DFT results

Task: estimate the PBE result for Na4Fe3ZnAs4 (space group #25) (uniaxial [100] strain of +1%).
Answer: magnetization M 0.7 μ_B/atom

Q: What does PBEsol give for SrCoNO2 (space group #123)?
A: The magnetization M is 0.1 μ_B/atom.

Task: estimate the PBEsol result for Fe3CoPt4 (space group #12).
Answer: magnetization M 1.5 μ_B/atom

Q: What does r2SCAN give for a nanosheet of vanadium diselenide (VSe2) (in-plane strain: +1.5%, biaxial) (remark: not the ground state)?
A: The magnetization M is 0.4 μ_B/atom.

Q: What does PBEsol give for BaSrFeBiO6 (space group F-43m) (+3.6% biaxial strain in the (001) plane) (remark: not the ground state)?
A: The magnetization M is 0.3 μ_B/atom.

Q: What does WC give for Fe3Zn (space group #225) (P = 5 GPa)?
A: The magnetization M is 1.7 μ_B/atom.

Task: estimate the WC result for YHfFe4 (space group #216).
Answer: magnetization M 1.0 μ_B/atom

Q: What does PBE give for MnAuAl4 (space group #97) (uniaxial [001] strain of +1.5%)?
A: The magnetization M is 0.3 μ_B/atom.